Formula, Space group, System, Theory, Remark, Defect formation energy [eV]
wurtzite zinc oxide, #186, "neutral Li at an interstitial site, 36-atom cell, Zn-rich", DFT (PBE), -, -0.20
tungstenite (tungsten disulfide), #194, "neutral W vacancy defect, 24-atom cell, S-rich", DFT (LDA), doubtful: it includes the strain energy of another functional's geometry, 3.57